Calculated properties

## HfSeTe, nanosheet
MACE-MPA-0 (machine-learned potential) results
remark: doubtful: it includes the strain energy of another functional's geometry
formation energy: -1.10 eV per atom

## LiSbS2 in P4/mmm
revTPSS results
volume: 19.8 Å³ per atom

## YAlO3 in R-3c, rhombohedral
PBEsol results
electron effective mass: 1.08 electron masses

## Sb2SeTe2, nanosheet, bilayer, 180° twist, Te on top of Sb
HSE06@PBE results
remark: doubtful
electron affinity: 4.69 eV

## InGaS2, nanosheet, bilayer, parallel stacking, S over In
PBE+D3(BJ) results
remark: doubtful
electron affinity: 4.84 eV

## Ru2IrNi in I4/mmm, tetragonal
MACE-MPA-0 (machine-learned potential) results
bulk modulus: 314 GPa

## SnSiCS, sheet, two layers, turned 180°, Sn over Sn
HSE03 results
remark: doubtful: the gap is so narrow that the bands may be crossed or inverted
computed smallest direct gap: 0.418 eV

## Nb6AlGa in Pm-3, cubic, 1/1 superlattice
PBEsol results
volume: 16.9 Å³ per atom

## SnGe3Se4 in Cm, monoclinic
PET-OMat-S (machine-learned potential) results
volume: 25.1 Å³ per atom

## Ni4Si3Ge in Pm, monoclinic
GFN1-xTB (tight binding) results
remark: doubtful: it relaxed to a cell whose proportions differ from the given one's by over 8%
shear modulus (Hill average): 24.76 GPa
Young's modulus (Hill average): 68.10 GPa

## BiSbSe3, sheet, two layers, turned 180°, Se over Sb
r2SCAN+D3(BJ) results
remark: doubtful
ionization energy: 5.56 eV

## Ag3Au3InSn in P-6m2, hexagonal, 1/1 superlattice
r²SCAN results
formation energy: -0.06 eV per atom